HSE06 on r²SCAN geometries predicts that an O atom (bonded to 1 In and 2 Ga; 2.73 Å from the defect) at an O vacancy (charge +2; the missing O was bonded to 3 In and 1 Ga; nearest metals In at 2.0 Å, Ga at 2.2 Å, In at 2.4 Å, In at 2.8 Å and Zn at 3.5 Å) in low-density a-InGaZnO4 model with ρ = 4.75 g·cm⁻³ (remark: such values missed their lab check; a learned potential made the glass) has a ¹⁷O quadrupole coupling constant (C_Q) of 4.26 MHz.

LAK on r²SCAN geometries predicts that an O atom (bonded to 4 Zn; 3.21 Å from the defect) at interstitial H (charge -1; as a hydroxyl; nearest metals Zn at 2.5 Å, Zn at 2.5 Å, Zn at 2.6 Å, Zn at 2.6 Å and Zn at 3.1 Å) in amorphous GaZnO_x (Ga/Zn = 1/5) (remark: such values missed their lab check; a learned potential made the glass; metals trap two of the electrons, and in HSE06 such forms are almost never as stable as charge +1; includes a lasting rearrangement of the glass) has a ¹⁷O quadrupole coupling constant (C_Q) of 2.30 MHz.